Calculated properties

AlN(0001) with 0.75 F per top-layer Al atom, surface F atom (bonded to Al; level with the adsorbate-free surface's top heavy atom; one of 5 alike) beside intact adsorbed SiCl4, adsorbed at a surface density of 1.00 × 10¹⁴ per cm² by PBEsol ΔSCF on r2SCAN+rVV10 geometries (remark: its lab check passed, but had no case like this; the slab has an unscreened polarization field; the slab's own field lowers the top's lines by roughly 0.55 eV against the substrate's; at best metastable, as a reacted form is lower; a bond of the surface opens) => binding energy Eb of the fluorine 1s level with respect to the vacuum level of the surface without adsorbates (calibrated to one measured line) 690.00 eV
amorphous HfO2 surface at a coverage of 6.7 F atoms per nm², surface F atom (bonded to Hf; 1.8 Å below the adsorbate-free surface's top heavy atom) beside intact adsorbed EtSH, adsorbed at a surface density of 0.84 × 10¹⁴ per cm² by r2SCAN ΔSCF on r2SCAN+rVV10 geometries (remark: its lab check passed, but had no case like this; one small patch, and a learned potential made the glass; the surface is metastable, as it has a lower form) => binding energy Eb of the fluorine 1s level with respect to the vacuum level of the surface without adsorbates (calibrated to one measured line) 690.28 eV